## Mg$_2$NiO$_3$ (space group Immm)
r²SCAN+U shifted to the HSE06 gap results
static refractive index n(0): 1.83
electronic dielectric constant: 3.35
RI at 589 nm: 1.86
optical birefringence (λ → ∞): 0.046
birefringence at 589 nm: 0.056
reciprocal dispersive power: 43